DFT results

ScCp2Cl adsorbed on Al/Sc-terminated Al3Sc(111)
functional: optB88-vdW//rev-vdW-DF2
remark: the same calculation in rev-vdW-DF2 missed its lab check on binding energies
G_ads (harmonic), 10 Pa, 200 °C: -0.14 eV
G_ads (harmonic), 10 Pa, 300 °C: 0.13 eV
G_ads (harmonic), 10 Pa, 400 °C: 0.40 eV

anation of aqueous [BiCl(H2O)7]²⁺ by Cl⁻ yielding [BiCl2(H2O)6]⁺ + H2O
functional: DLPNO-CCSD(T)/CBS//B3LYP-D4 plus ωB97M-V/SMD solvation with no outer waters
remark: the same calculation in ωB97M-V/SMD missed its lab check; the method's mean absolute error on like measurements is 9.5 log units
log stability constant (log₁₀ K) at 25 °C: 10.9